Cu3Rh2 in R-3m / AM05+SOC / total magnetic moment per atom: 0.3 Bohr magnetons per atom
PRhRu in F-43m / SevenNet-l3i5 (machine-learned potential) / Voigt–Reuss–Hill shear modulus: 55.54 GPa / Young's modulus E in the Hill approximation: 155.3 GPa / elastic stiffness constant C11: 401.7 GPa / elastic stiffness constant C12: 180.0 GPa / elastic stiffness constant C44: 33.60 GPa / ν (Hill average): 0.398
Br2GaI in C2/m, pressure: 2 GPa / rVV10 / mean atomic volume: 33 Å3/atom
C3TaZr2 in P-3m1 / r²SCAN (remark: without LO-TO splitting) / highest Γ-point phonon frequency: 642 1/cm